Q: What does TASK give for a neutral Mo vacancy (site 5 of 5) in Mo5S3Se7 (space group Cm) (45-atom cell) (remark: doubtful: the moment doesn't fit the electron count, so bands are partly filled on this k-mesh)?
A: The total magnetization of the cell is 0.997 μB and the largest on-site spin moment is 0.183 μB.

Task: estimate the HSE06 result for a substitutional P impurity at the Se site (P$_\text{Se}$) in Mg1 S5 Se1 Zn5 (space group P3m1, No. 156) (1-in-4 replacement) (remark: doubtful: the k-mesh, or the interpolation on it, may be too coarse).
Answer: total magnetization of the cell 0.000 μB and largest on-site spin moment 0.000 μB

Task: estimate the rev-vdW-DF2 result for a substitutional Si impurity at the N site (Si$_\text{N}$) (site 1 of 5) in Al2 B1 Ga2 N5 (space group Imm2, No. 44) (10% Si doping) (remark: doubtful).
Answer: total magnetization of the cell 0.218 μB and largest on-site spin moment 0.061 μB

Q: What does r2SCAN give for a substitutional B impurity at the Ge site (B$_\text{Ge}$) in Ge1 O3 Zn1 (space group Pnma, No. 62) (12.5% B doping) (remark: doubtful: the cell isn't fully relaxed)?
A: The total magnetization of the cell is 1 μB and the largest on-site spin moment is 0.410 μB.

Q: What does r²SCAN+rVV10 give for Li substituting for Co (site 1 of 2) in Co3Se4O10Cl2 (space group C2/m) (1 in 6)?
A: The total magnetization of the cell is 16 μB and the largest on-site spin moment is 2.742 μB.

Q: What does N12 give for Sb substituting for Zn (site 1 of 2) in CdZn3S4 (space group P-4m2) (1 in 12)?
A: The total magnetization of the cell is 0.970 μB and the largest on-site spin moment is 0.241 μB.

Task: estimate the optPBE-vdW result for a substitutional vanadium impurity at the Sr site in O4 Sr1 W1 (space group C2/c, No. 15) (1-in-4 replacement).
Answer: total magnetization of the cell 3 μB and largest on-site spin moment 2.590 μB

Task: estimate the rVV10 result for a substitutional Cd impurity at the Ga site (Cd$_\text{Ga}$) (site 3 of 3) in Ga3 In1 Se4 (space group P6$_3$mc, No. 186) (1-in-18 replacement) (remark: doubtful).
Answer: total magnetization of the cell 0.120 μB and largest on-site spin moment 0.015 μB

Q: What does TASK give for a substitutional F impurity at the O site (F$_\text{O}$) (4-fold site) in O7 Y2 Zr2 (space group C2/m, No. 12) (1-in-21 replacement)?
A: The total magnetization of the cell is 0.997 μB and the largest on-site spin moment is 0.378 μB.

Task: estimate the PBEsol result for a neutral Cr vacancy (V$_\text{Cr}$) in Ca2 Cr1 Nb1 O6 (space group P2$_1$/c, No. 14) (40 atoms/cell) (remark: not the ground state).
Answer: total magnetization of the cell 6 μB and largest on-site spin moment 1.769 μB

Q: What does DD-PBE0 give for a substitutional Ta impurity at the W site (Ta$_\text{W}$) (site 1 of 3) in Se2 W1 (space group P$\bar{6}$m2, No. 187) (1-in-12 replacement) (remark: doubtful)?
A: The total magnetization of the cell is 0.500 μB and the largest on-site spin moment is 0.121 μB.

Q: What does OFR2 give for O substituting for F in Li2TiF6 (space group P-31m) (16.7% O)?
A: The total magnetization of the cell is 1 μB and the largest on-site spin moment is 0.735 μB.